At the r²SCAN+rVV10 level, cubic Ca2SnS4 (space group Fd-3m, #227) shows a bulk modulus of 62 GPa. According to r²SCAN+rVV10, orthorhombic Bi2IrO6 (space group Pbca, #61) has a formation energy of -1.11 eV per atom. According to r²SCAN, Cs2NaOsO6 (space group Fmm2) (remark: the magnetic order is undecided) has a magnetic moment of 0.10 μB per atom. According to r²SCAN, tetragonal NaGaAl2As2Se2 (space group P-4m2, #115) has a formation energy of -0.85 eV per atom. At the r²SCAN+rVV10 level, the (112) face of tetragonal Ag3SbS4 (space group I-42m, #121) shows a surface energy of 0.47 J/m². According to r²SCAN+U, monoclinic Cu5O4 (space group C2/m, #12) has a magnetic moment of 0.00 μB per atom. At the r²SCAN+U level, monoclinic Ba2BiGaO5 (space group P21, #4) shows a magnetic moment of 0.00 μB per atom. According to r²SCAN, hexagonal yttrium orthoferrite (space group P63cm, #185) has a magnetisation with spins free to turn of 0.00 T and a net moment per magnetic atom with spins free to turn of 0.00 μB. According to r²SCAN+U, orthorhombic Ba2Y2CuPtO8 (space group Pnma, #62) has a formation energy of -2.64 eV per atom. At the r²SCAN level, FeCoSb2 (space group P-3m1) shows a formation energy of 0.01 eV per atom. At the r²SCAN level, the (201) face of monoclinic Lu3MgZrN5 (space group Cm, #8) shows a surface energy of 1.29 J/m². According to r²SCAN, orthorhombic Ti4C (space group Cmce, #64) has a density of 4.47 g/cm³, an energy above competing phases of 80 meV/atom, a cohesive energy of 5.64 eV/atom and a states at Fermi level of 0.60 per eV per atom. According to AFQMC on cohesion (against r²SCAN), CuBS2 (space group Pmc21) has a correction by AFQMC to the cohesive energy of -0.03 eV per atom. At the r²SCAN level, tetragonal In2AlN2 (space group P-4, #81) shows a density of 6.14 g/cm³, an energy above competing phases of 57 meV/atom, a cohesive energy of 4.23 eV/atom and a states at Fermi level of 0.09 per eV per atom. At the r²SCAN level, hexagonal RbBa3Ni2Ir2O12 (space group P-6m2, #187) shows a shear modulus of 42 GPa and a Young's modulus of 111 GPa. At the r²SCAN+U level, orthorhombic tungsten pentoxide (space group Pmma, #51) shows a formation energy of -2.07 eV per atom. Measurements on W2O5 (phase not stated) find a formation enthalpy of -337.9 kcal/mol, or -2.093 eV/atom (298 K).